First-principles data

## PtAgZn2 (Fm-3m)
HSE06 results
elastic constant C44: 74.51 GPa
polycrystalline Poisson's ratio ν (Hill average): 0.391

## LaLuCu2O2Te2 (P4mm)
MACE-MPA-0 (machine-learned potential) results
elastic constant C44: 3.61 GPa
polycrystalline Poisson's ratio ν (Hill average): 0.395

## Cu2ZnCl4 (I-42m)
PET-OMat-S (machine-learned potential) results
elastic constant C44: 14.59 GPa
polycrystalline Poisson's ratio ν (Hill average): 0.309
longitudinal wave speed c_L in a polycrystal: 3.179 km/s
transverse acoustic velocity v_T in polycrystalline form: 1.671 km/s
Debye characteristic temperature from elastic data: 196.7 K

## InSiTe3 (R-3)
HSE06+D3(BJ) results
elastic constant C44: 12.96 GPa
highest phonon frequency at q = 0 for the cell used in the calculation: 506.2 1/cm
polycrystalline Poisson's ratio ν (Hill average): 0.254